Simulation summary

Within r²SCAN, ScRhSn (P-62m) is found to have a reflectance at a wavelength of 450 nm of 46 %, a reflectance at a wavelength of 550 nm of 50 %, a reflectance at a wavelength of 633 nm of 50 % and a reflectance at a wavelength of 650 nm of 49 %. Within r²SCAN, KFeAlH6 (P312) is found to have an elastic tensor component C11 of 125 GPa, an elastic tensor component C12 of 36.1 GPa, an elastic tensor component C13 of 16.7 GPa, an elastic tensor component C33 of 68.8 GPa, an elastic tensor component C44 of 11.9 GPa and an elastic tensor component C15 of 4.3 GPa. Within r2SCAN+rVV10, K2La2PaS6 (C2/m) is found to have a magnetic moment at the Pa site of 0.89 μB. ZrCr2 (I4_1/amd) was studied in r²SCAN, where its bare intraband plasma frequency ħω_p equals 2.74 eV, its lowest principal unscreened plasma frequency equals 2.66 eV, its lowest plasmon frequency equals 9.08 eV, its percentage of solar radiation absorbed by an opaque slab equals 42 %, its T_lum (film thickness 10 nm) equals 18 % and its hyperbolic bandwidth equals 0.00 eV.